Calculated properties

We ran HSE06 on r2SCAN geometries on an In atom (bonded to 4 O; to 5 O without the defect; 2.17 Å from the defect) at an O vacancy (charge +2; the missing O was bonded to 1 In, 1 Ga and 1 Zn; nearest metals Zn at 1.9 Å, In at 2.2 Å, Ga at 2.5 Å, Ga at 3.2 Å and Ga at 3.3 Å) in low-density non-crystalline InGaZnO4 (mass density 4.75 g/cm³) (remark: such values missed their lab check, which had only other elements; a learned potential made the glass) and found that its quadrupole coupling C_Q of ¹¹⁵In is -221 MHz.